Simulation summary

crystal; space group; case; method; remark; result
β-MgPd3; Pm-3m; -; r2SCAN with spin–orbit coupling + Boltzmann transport; the same calculation in r2SCAN missed its lab check; "phonon-limited resistivity at 295 K 8.96 μΩ cm; phonon-limited resistivity at 373 K 11.4 μΩ cm; phonon-limited resistivity at 673 K 20.4 μΩ cm"
cubic gallium monophosphide; -; Cr_i; r2SCAN with HSE06 band edges; "a lower state may be missing; less sure for a partly filled d or f shell; a charge may not be stable"; "transition level above valence band (+2/+1) 0.12 eV; transition level below conduction band (+2/+1) 2.14 eV; transition level above valence band (0/-1) 2.25 eV; transition level below conduction band (0/-1) 0.01 eV"
wurtzite zinc monoxide; P63mc; Pt_i; r2SCAN with HSE06 band edges; "a lower state may be missing; an unsure finite-size correction; such peaks were too low in GaN"; emission peak if radiative (electron capture at charge +4) 0.67 eV
adsorbed SiH3CH2CHCH2 on Ni–Si-terminated NiSi(010) (lattice constants ordered b < a < c); -; -; r2SCAN+rVV10//rev-vdW-DF2; the same calculation in rev-vdW-DF2 missed its lab check; "adsorption energy (negative if bound) -3.19 eV; formation energy (against CH4(g), SiH4(g) and H2(g)) 0.21 eV"
gas-phase oxidative addition (OA) step [Ir(acac)(CO)] + H2 → [IrH2(acac)(CO)]; -; acac: acetylacetonate; collision theory for hard spheres 5 Å across; "not checked against measurements; no saddle was found, and the real rate may be far lower; may be far slower at low pressure"; "log10 of an upper bound on the rate constant in cm³ molecule⁻¹ s⁻¹ (100 °C, high-pressure limit) -8.8; log10 of an upper bound on the rate constant in cm³ molecule⁻¹ s⁻¹ (200 °C, high-pressure limit) -8.8; log10 of an upper bound on the rate constant in cm³ molecule⁻¹ s⁻¹ (300 °C, high-pressure limit) -8.7; log10 of an upper bound on the rate constant in cm³ molecule⁻¹ s⁻¹ (400 °C, high-pressure limit) -8.7"
BH3 adsorbed on a free monolayer of MoS2; -; coverage 0.72 per nm², intact; r2SCAN+rVV10; -; "net Bader charge on the adsorbate 0.01 e; vacuum level shift on adsorption 0.36 eV"
ZnO (hexagonal, P63mc) with 6.25% Ti occupancy on the Zn site (2.6×10²¹ cm⁻³); -; periodic array of neutral dopants, at the undoped r2SCAN lattice, no spin-orbit coupling; HSE06 on r2SCAN geometries; this method missed its lab check; "Fermi level above the valence band edge 4.112 eV; rise of the absorption edge 1.824 eV; optical effective mass of the electrons 0.545 m_e; unscreened plasma energy 2.59 eV"
gas-phase reaction Si(CH3)3(OCH3) + SiH(OSiH3)3 → SiH(CH3)3 + Si(OCH3)(OSiH3)3; -; "second reactant: a molecular model of a hydride; surface modeled: silica"; ωB97M-V//ωB97X-D3(BJ); not checked against measurements; activation enthalpy at 298 K (from separated reactants, singlet path) 102.6 kJ/mol
cubic C (carbon); Fd-3m; Mo_C, neutral, 2 unpaired electrons; DFT-PBEsol; from a small supercell, whose images affect the defect strongly; on-site force constant of Mo (in any direction) 39.9 eV/Å²
superlattice of alternating rutile TiO2 and ZrO2 layers in the (110) orientation; -; 2 and 2 cation planes in turn, stress-free, space group P-1, the ideal rutile cell's axes a ≤ b, single domain at 0 K and fixed strain; DFT (LDA); "the same calculation in r2SCAN+rVV10 missed its lab check; undoped rutile TiO2 comes out much too soft"; "permittivity between fields of ±1 MV/cm (normal to the layers) 50.6; polarization induced by 1 MV/cm (normal to the layers) 4.39 μC/cm²; energy density stored at 1 MV/cm (normal to the layers) 2.19 J/cm³"
isolated neutral He–Pd atom pair; -; lowest electronic state found, relative to the separate atoms; scalar-relativistic CCSD(T); not checked against measurements; "interaction energy (0.07 Å apart) 10769.7 eV; interaction energy (0.1 Å apart) 6256.1 eV; interaction energy (0.125 Å apart) 4313.9 eV; interaction energy (0.15 Å apart) 3125.6 eV; interaction energy (0.2 Å apart) 1836.6 eV; interaction energy (0.25 Å apart) 1193.2 eV"
bulk Si (Fd-3m) containing In_Si defects at a site fraction of 1.56% (7.7×10²⁰ cm⁻³); -; periodic array of neutral dopants, at the undoped r2SCAN lattice, no spin-orbit coupling; DFT-r2SCAN; not checked against measurements; number of free holes per dopant 1